Computed values

Task: estimate the r2SCAN+rVV10 result for the (101) surface plane of Rb<sub>2</sub>C<sub>6</sub>O<sub>4</sub>Br<sub>2</sub>·2H<sub>2</sub>O (space group #14) (terminated by Rb (out of RbC<sub>2</sub>O<sub>2</sub>H), with Br, a half layer of H, O, C, C<sub>2</sub>O<sub>2</sub>H (out of RbC<sub>2</sub>O<sub>2</sub>H), RbC<sub>2</sub>O<sub>2</sub>H, C, O, Br, 2 H, Br, O, C, RbC<sub>2</sub>O<sub>2</sub>H and RbC<sub>2</sub>O<sub>2</sub>H beneath).
Answer: tensile surface stress τ averaged over in-plane directions 0.2 N/m